Simulation summary

With DFT (PBEsol), we obtain for the cubic KNaRbSb(110) surface (space group F-43m) (8.6 Å film) an ionization potential (IP) of 2.26 eV.
With r2SCAN+rVV10, we obtain for the orthorhombic MgSnSr(100) surface (space group Pnma) (8.1 Å film) an ionization potential (IP) of 4.16 eV.
With hybrid DFT (HSE06), we obtain for the monoclinic Pb4SSe3(010) surface (space group C2/m) (8.6 Å film) an ionization potential (IP) of 4.99 eV.
Calculations on the rhombohedral Cd4S5Zn(11-20) surface (space group R3m) (8.1 Å film) with DFT-LDA yield an ionization potential (IP) of 6.21 eV.
Calculations on the trigonal BaCa2P2(10-11) surface (space group P-3m1) (7.2 Å film) with optB88-vdW yield an ionization potential (IP) of 3.49 eV.
With MS1, we obtain for the hexagonal AuPSr(11-20) surface (space group P-6m2) (4.3 Å film) an ionization potential (IP) of 3.07 eV.
Calculations on the monoclinic LiO2RbZn(100) surface (space group C2/m) (14.3 Å film) with DFT (r2SCAN) yield an ionization potential (IP) of 2.89 eV.
With r2SCAN+D3(BJ), we obtain for the orthorhombic BiO3Sc(100) surface (space group Pnma) (11.7 Å film) an ionization potential (IP) of 5.73 eV.
Calculations on a sheet of monoclinic S4SnZr (space group Cm) (4 layers) with TM yield an ionization potential (IP) of 6.62 eV.
Calculations on the tetragonal CMgN2(110) surface (space group I-42d) (9.5 Å film) with MS1 (remark: doubtful: the cells may differ in a second way, such as a distortion that only some of them made, so their differences needn't come from the stated change) yield an ionization potential (IP) of 6.34 eV.
Calculations on a sheet of In3GaTeSe3 with PBEsol+D3(BJ) (remark: doubtful) yield an ionization potential (IP) of 5.68 eV.
With hybrid DFT (HSE06), we obtain for the tetragonal CaFSe2Y(100) surface (space group P4/nmm) (5.9 Å film) (remark: doubtful: the cell's symmetry or starting geometry may have kept it from a lower structure) an ionization potential (IP) of 4.97 eV.
Calculations on the orthorhombic Ca2CdSb2(110) surface (space group Pnma) (7.7 Å film) with r2SCAN+rVV10 yield an ionization potential (IP) of 4.09 eV.
Calculations on the monoclinic Ba2O6SrW(010) surface (space group C2/m) (6.0 Å film) with DFT (r2SCAN) yield an ionization potential (IP) of 4.57 eV.
Calculations on the tetragonal Pb5Se4Te(001) surface (space group I4/mmm) (15.4 Å film) with DFT-LDA yield an ionization potential (IP) of 4.71 eV.
Calculations on the rhombohedral As3Ga4InN2(11-20) surface (space group R3m) (5.6 Å film) with DFT (PBEsol) (remark: doubtful: the cell's symmetry or starting geometry may have kept it from a lower structure) yield an ionization potential (IP) of 4.96 eV.